Simulation summary

PBEsol gives Ge$_{2}$Si$_{3}$Sn (100) (space group Imm2) (4.1 Å film, hydrogen-capped) an IP of 4.83 eV.
HSEsol predicts that brookite titanium dioxide (010) (space group Pbca) (13.9 Å film) has an IP of 8.86 eV. In the lab, TiO2 (phase not stated) shows an ionisation energy of 7.3 eV.
PBEsol gives AlInO$_{3}$ (10-10) (space group P6$_{3}$/mmc) (5.6 Å film) an IP of 6.07 eV.
HSE06 predicts that the (010) surface of KScBr4 (space group Cmmm) (10.6 Å film) has an IP of 7.64 eV.